DFT results

## ScRuPdGa in F-43m, (111) facet, top layer a half layer of Pd, then Sc
r²SCAN results
WF: 3.5 eV

## CuAu-I ordered InGaAs2 in P-4m2, Sn on In's site next to a vacancy of As, an ordered alloy
r²SCAN results
metastable (0/+1) thermodynamic transition level above the valence band edge: 0.18 eV

## RbGaCr2O8 in C2/m, O vacancy, site 8j at 0.02 0.25 0.33
r²SCAN with HSE06 band edges results
remark: further charges may be stable
(+1/+2) thermodynamic transition level above the valence band edge: 1.85 eV
(+1/+2) thermodynamic transition level below the conduction band edge: 1.91 eV
(0/+1) thermodynamic transition level above the valence band edge: 3.54 eV
(0/+1) thermodynamic transition level below the conduction band edge: 0.22 eV

## Ba3Lu4O9 in R3, O-site vacancy, Wyckoff 9b, (x, y, z) = (0.0, 0.54, 0.58)
r²SCAN with HSE06 band edges results
remark: further charges may be stable
free-to-bound emission linewidth at 300 K (hole capture in charge state +1): 0.58 eV

## CuGeO3 in P21/c, (100) facet, top layer a half layer of O, then a half layer of Ge, a half layer of O and O, from the bulk band edges
HSE results
electron affinity (EA): 4.6 eV

## ordered Ge0.4375Si0.5625 in P1, (10-4) facet, top layer Ge3Si5, then Ge4Si4, from the bulk band edges
HSE results
electron affinity (EA): 4.0 eV

## NaCa2Si3O8(OH) in P-1, Ho substitutional on Ca, 2i, frac. coords. 0.36 0.42 0.15, growth conditions minimizing the defect's E_form
r²SCAN with HSE06 band edges results
remark: further charges may be stable
defect formation energy at mid-gap: 0.31 eV

## Cu2HgSiSe3S in Cm, F substitutional on Se, Wyckoff site 2a, (x, y, z) = (0.64, 0, 0.21), atomic chemical potentials minimizing the defect formation energy
r²SCAN with HSE06 band edges results
formation energy in the +1 charge state with the Fermi level at the valence band maximum: 0.47 eV
formation energy in the -1 charge state with the Fermi level at the valence band maximum: 2.24 eV

## Sr2Al2O5 in Ima2, Ti substitutional on Al, site 4a: 0 0 0.5
r²SCAN with HSE06 band edges results
remark: further charges may be stable
ZPL energy for hole capture by the 0 charge state: 3.41 eV
reorganization energy for hole capture by the q = 0 defect: 1.15 eV
average phonon energy for hole capture in charge state 0: 75 meV
HR factor S, lower limit (h⁺ capture, charge state 0): 15.3
classical barrier height Eb for nonradiative h⁺ capture at q = 0: 1.12 eV
peak photon energy emitted if hole capture by the 0 charge state is radiative: 2.27 eV

## Co(VO)2(PO4)2 in P21/c, (010) facet, top layer a half layer of O, then V
r²SCAN+U results
outward shift δz of outer O atoms with respect to mid-slab: -0.01 angstrom

## CaAu2Ge2 in I4/mmm, (101) surface, ending in half a plane of Ca over Au
r²SCAN results
WF: 3.5 eV

## AlB2-type VB2, (0001) facet, top layer V, then 2 B
r²SCAN results
WF: 4.6 eV
measured: VB2 (P6/mmm): work function 3.95 eV (thermionic constant term, thermionic emission)

## Cu3AsS3Se in I-42m, randomly substituted solid solution
HSE results
computed Eg: 0.4 eV

## brannerite-type ZnV2O6, vanadium interstitial
r²SCAN with HSE06 band edges results
remark: further charges may be stable
ZPL energy for hole capture by the +2 charge state: 1.96 eV
reorganization energy for hole capture by the q = +2 defect: 0.38 eV
average phonon energy for hole capture in charge state +2: 76 meV
classical barrier height Eb for nonradiative h⁺ capture at q = +2: 1.64 eV
peak photon energy emitted if hole capture by the +2 charge state is radiative: 1.58 eV
free-to-bound emission linewidth at 300 K (hole capture in charge state +2): 0.42 eV

## ordered BeSiAs0.5P1.5 in C2, Al substitutional on Be, in the growth limit that most favours this defect
r²SCAN with HSE06 band edges results
formation energy in the +1 charge state with the Fermi level at the valence band maximum: -0.51 eV
formation energy in the 0 charge state with the Fermi level at the valence band maximum: 1.12 eV

## RbBS3 in P21/c, As substitutional on S, Wyckoff position 4e at (0.43, 0.68, 0.67)
HSE results
(0/+1) thermodynamic transition level above the valence band edge: 0.88 eV
(0/+1) thermodynamic transition level below the conduction band edge: 2.59 eV
(−1/0) thermodynamic transition level above the valence band edge: 1.45 eV
(−1/0) thermodynamic transition level below the conduction band edge: 2.02 eV

## AgRuF6 in R-3, (01-12) facet, top layer F, then 2 F, from the bulk band edges
HSE results
electron affinity (EA): 6.7 eV

## CuInTe2 in I-42d, (101) surface, ending in Cu over Te, from the bulk band edges
r²SCAN+rVV10 results
electron affinity (EA): 4.3 eV

## RbNaS in P4/nmm, F substitutional on S
r²SCAN+rVV10 with HSE06 band edges results
number of singly occupied orbitals in the +1 charge state: 0.00
number of singly occupied orbitals in the 0 charge state: 1

## ordered Sr0.25Ca0.75HfO3 in Pm, Ce substitutional on Ca, 1b lattice site, (x, y, z) = (0.98, 0.5, 0.91), growth limit where this defect forms most easily
r²SCAN with HSE06 band edges results
defect formation energy at mid-gap: -1.71 eV

## β-Ba3Y(BO3)3, (11-20) facet, top layer BaO, then Ba
r²SCAN results
E_surf: 0.8 J/m2

## SrTiO3 in Imma, Nd on Sr's site, in the growth that favours it most
r²SCAN with HSE06 band edges results
remark: By its imaginary polar vibration the perfect crystal would distort at 0 K, and these numbers are for the undistorted form
formation energy in the +1 charge state with the Fermi level at the valence band maximum: -3.44 eV
formation energy in the 0 charge state with the Fermi level at the valence band maximum: -0.05 eV

## BaZnAsF in P4/nmm, O substitutional on As, in the growth limit that most favours this defect
r²SCAN with HSE06 band edges results
formation energy in the +1 charge state with the Fermi level at the valence band maximum: 1.03 eV
formation energy in the 0 charge state with the Fermi level at the valence band maximum: 2.02 eV
formation energy in the -1 charge state with the Fermi level at the valence band maximum: 3.08 eV

## Bi2Se3 in C2/m, Bi on the Se site, site multiplicity 4, Wyckoff letter i, coordinates 0.43, 0, 0.14
r²SCAN+rVV10 with HSE06 band edges results
(0/+1) thermodynamic transition level above the valence band edge: 0.84 eV
(0/+1) thermodynamic transition level below the conduction band edge: 0.00 eV